h-boron nitride (P6_3/mmc, No. 194), C atom occupying a N lattice site next to a Mg atom occupying a B lattice site (C_N–Mg_B), at the measured lattice, charge +1, spin 1/2, about Cs symmetry, nucleus: B with 3 N at 1.44 to 1.45 Å, 1.44 Å from the atom with the most spin, mean of 2 alike by DD-PBE0 on HSE06 geometries => ¹¹B isotropic HFCC -8.98 MHz, axial part b of the boron-11 hyperfine tensor (where A∥ = a + 2b) 3.55 MHz, C_Q(¹¹B) 3.70 MHz, spin-up minus spin-down electron count in the atom's Voronoi cell 0.005 electrons